First-principles data

H-passivated 4H-SiC(0001) with single-bilayer steps, band of the C-H stretch of CH bonded to three Si (one mode per cell) at the reacting site before the step H* + H* → H2(g) (at an atom of a step's edge and the lower terrace's nearest (C-H and Si-H); with very narrow terraces), cell area 2.6 nm²
functional: PBEsol
remark: not checked against measurements
infrared intensity (per cell, field normal to the surface): 0.0 km/mol

C_Si–H complex near the interface between SiO₂ and the polar faces of 4H-SiC, 4H-SiC(0001) Si-face/SiO₂, interface no. 1, 0.8 Å on the semiconductor side
functional: HSE06
remark: one site in one model; shallow levels aren't counted; the passivant doesn't stay bonded at the defect; includes a wider rearrangement of the stack; its depth differs with its charge
stable charge with the Fermi level at the VBM of 4H-SiC: 3 e
stable charge with the Fermi level at the CBM of 4H-SiC: -1 e

bare Ru(0001), C atom (bonded to 3 H and N; one of 8 alike) of intact adsorbed Ta(NMe2)5, coverage 0.99 per nm²
functional: r²SCAN+rVV10
remark: at best metastable, as a reacted form is lower
shortest bond length C-H: 1.08 Å
longest bond length C-H: 1.10 Å
bond length C-N: 1.48 Å
height above the adsorbate-free surface's top heavy atom: 3.3 Å

substitutional fluorine impurity (F_O) in amorphous In-Ga-Zn-O of composition In:Ga:Zn = 1:1:4, Fermi energy at the conduction band edge, ½F₂ and ½O₂ reference states, O site formerly bound to Ga (1.84 Å), Zn (1.92 Å), In (2.17 Å)
functional: HSE06 (relaxed in HSE06)
remark: a learned potential made the glass; not checked against measurements; one site in one model
formation energy (charge +1): -1.11 eV
formation energy (charge -1): 0.07 eV

pseudomorphic Au/Zn(0001)
functional: r²SCAN+rVV10
remark: this method missed its lab check on wetting
energy per atom to add monolayer 1 from the unstrained bulk metal (negative if it wets): 0.33 eV
energy per atom to add monolayer 2 from the unstrained bulk metal: 0.39 eV
energy per atom to add monolayer 3 from the unstrained bulk metal: 0.38 eV
change in surface energy from the first monolayer, against the bulk metal: 0.90 J/m²
binding energy per atom of the first monolayer against free atoms (positive if bound): 3.49 eV
energy per atom to bury the first monolayer under the substrate's top layer: -0.02 eV

La/F co-substituted polar orthorhombic HfO₂, La at 6.25% of the cation sublattice and F at 3.12% of the anion sublattice, cell and ions relaxed to zero stress, single Hf₃₀La₂O₆₂F₂ SQS cell
functional: r2SCAN
remark: not checked against measurements
Hill bulk modulus: 205 GPa
Hill shear modulus: 104 GPa

hydroxyl-covered wurtzite-type ZnO(0001) bearing 5.6 bridge-bonded OH groups per square nanometer, N atom (in C6H18N3Sn; bonded to 2 C and Sn, and to Zn of the surface; one of 2 alike) of the adsorbed product of the step O-H* + Sn(NMe2)4 → O-Sn(NMe2)3* + HNMe2, at a coverage of 0.92/nm²
functional: r²SCAN on r²SCAN+rVV10 geometries
remark: the slab has an unscreened polarization field; the product may have lower forms
Bader charge of N (ground state): -1.19 e
Bader charge of N (with the core hole, counting its charge): -1.17 e
adsorbate's gain of Bader electrons with the core hole (which overstates the charge transfer): 0.27
range of the initial-state N 1s shifts over the like atoms (highest less lowest): 0.28 eV

wurtzite GaN, point defect Irᵢ, overall spin moment 0 μB when the defect charge is +1, 1 μB when it is 0
functional: HSE06
remark: a lower electronic state was found; such values missed their lab check
relaxation energy (charge +1, from the geometry of charge 0): 1.29 eV
Huang Rhys factor (charge +1, from the geometry of charge 0): 66
effective phonon energy (charge +1, along the +1/0 configuration coordinate): 18 meV
relaxation energy (charge 0, from the geometry of charge +1): 0.87 eV
Huang Rhys factor (charge 0, from the geometry of charge +1): 46
effective phonon energy (charge 0, along the +1/0 configuration coordinate): 17 meV